Computed values

According to LDA, Zn4Se3Te (space group P3m1) has a CBM effective mass of 0.08 m₀.

At the LDA level, monoclinic Sn2S3Se (space group Cm) (under 1.5 GPa) (remark: doubtful) shows a CBM effective mass of 0.30 m₀.

According to PBE, rhombohedral HfTa2Nb2C5 (space group R-3m) (under biaxial strain of -4.5% in the (0001) plane) has a strain perpendicular to the (0001) plane of 3.274 %.

At the PBEsol level, AlB2-type ScB2 (space group P6/mmm) (+1% [11-20] uniaxial strain) shows a N(E) within ~0.2 eV of EF of 0.306 states/eV per atom, an average Fermi velocity of 6.044 10⁵ m/s, a strain energy per atom of 1.486 meV per atom and a σ (uniaxial, tension positive) of 4.977 GPa.

According to PBEsol, tetragonal InGaAl2N4 (space group I-4) (under 5 GPa) has a mean atomic volume of 11.5 A^3/atom.

According to PBEsol, orthorhombic TiVO4 (space group Cmmm) has a N(E) within ~0.2 eV of EF of 0.482 states/eV per atom, an electron spin polarization in an energy window around EF of 98.84 % and a largest local spin magnetic moment μ_spin of 0.853 μ_B.

According to GFN1-xTB (tight binding), TiSi5N8 (space group I-4) has a G_Hill of 80.74 GPa, an E_Hill of 213.5 GPa, a C11 of 275.5 GPa, a C12 of 167.6 GPa and a C13 of 159.7 GPa.

At the WC level, tetragonal HfZrO4 (space group P-4m2) (uniaxial ε_[110] = +1.6%, ε⊥ = 0) shows a calculated VBM–CBM gap of 4.06 eV.

At the PBEsol level, tetragonal Sr2Zn3As2O2 (space group I4/mmm) (remark: without LO-TO splitting) shows a highest Γ-point phonon frequency of 479 1/cm.

At the PBE level, Al3B5C (space group Amm2) shows an enthalpy of formation of 0.12 eV/atom.

At the PBEsol level, Ba2Hf2As3Br3 (space group P-6m2) shows a mass density of 6.724 g cm⁻³, an average nearest-neighbour interatomic distance of 2.853 angstrom, a unit cell dimension a of 7.029 angstrom, a lattice constant c of 6.326 angstrom and a ⟨dNN⟩ (As site, 2-fold coordination) of 2.632 angstrom.

According to PBE, tetragonal La6CdInC2 (space group P4/mmm) has a N(E) within ~0.2 eV of EF of 0.922 states/eV per atom.

At the GFN1-xTB (tight binding) level, Ga8PAs6Sb (space group Pmm2) (+1% biaxial strain in the (001) plane) shows a strain energy per atom of 1.176 meV per atom and an average of the two in-plane principal stresses (tension taken as positive) of 0.769 GPa.

According to vdW-DF-cx, CsRbFCl (space group P4mm) has a C33 of 26.47 GPa, a C44 of 3.99 GPa, a ν_VRH of 0.313, a longitudinal sound speed in the polycrystalline material of 2.810 km/s, a transverse sound velocity vt of the polycrystalline aggregate of 1.467 km/s and a θD from elastic constants of 151.4 K.

According to PBEsol, hexagonal TaNbVN3 (space group P-6) (under biaxial strain of +2% in the (11-20) plane) has a strain energy per atom of 14.55 meV per atom and an average of the two in-plane principal stresses (tension taken as positive) of 10.97 GPa.

According to PET-OMAD-S (machine-learned potential), WZ InAs has a wavenumber of the lowest-lying optical phonon at the Brillouin zone centre (negative if imaginary) of 40.00 1/cm.